Calculated properties

formula & case & theory & remark & result \\
\hline
N-on-O substitutional defect near the amorphous HfO$_{2}$/amorphous InGaZn$_{4}$O$_{7}$ heterointerface & 0.5 Å into the amorphous InGaZn4O7 from interface 1 & HISS & one site in one model; the same calculation in HSE06 missed its lab check & transition level above valence band of amorphous InGaZn4O7 (+1/-1) 2.20 eV \\
O vacancy with 2 N in place of 2 O beside it near the interface of amorphous Al$_{2}$O$_{3}$ on amorphous InGaZn$_{4}$O$_{7}$ & 0.1 Å into the amorphous Al2O3 from interface 1 & TASK & one site in one model; a metastable level in HSE06; the defect moves or rebonds away from this site; includes a wider rearrangement of the stack; the same calculation in HSE06 missed its lab check & transition level above valence band of amorphous InGaZn4O7 (+3/+2) 1.10 eV; transition level above valence band of amorphous InGaZn4O7 (+2/+1) 0.89 eV; transition level above valence band of amorphous InGaZn4O7 (+1/0) 0.65 eV \\